Simulation summary

Calculations on an O atom (bonded to 3 Zn; 2.94 Å from the defect) at an O vacancy holding one H (charge -1; as H on metal; the missing O was bonded to 1 In, 1 Ga and 1 Zn; nearest metals Ga at 1.8 Å, Zn at 2.1 Å, In at 2.3 Å, Zn at 2.9 Å and Zn at 3.2 Å) in amorphous InGaZnO4 of low density (5.24 g/cm³) with r²SCAN (remark: such values missed their lab check; a learned potential made the glass; it may ionize in a larger cell; metals trap two of the electrons, and in HSE06 such forms are almost never as stable as charge +1) yield a quadrupole coupling C_Q of ¹⁷O of 3.84 MHz and a field-gradient asymmetry η of 0.77.

With r²SCAN, we obtain for an O atom (bonded to 2 In and 1 Ga at 1.84 to 2.17 Å) in amorphous indium gallium oxide with an atomic In:Ga ratio of 3:1 (no defects, quench #1) (remark: such values missed their lab check; a learned potential made the glass) a quadrupole coupling C_Q of ¹⁷O of 5.01 MHz and a field-gradient asymmetry η of 0.54.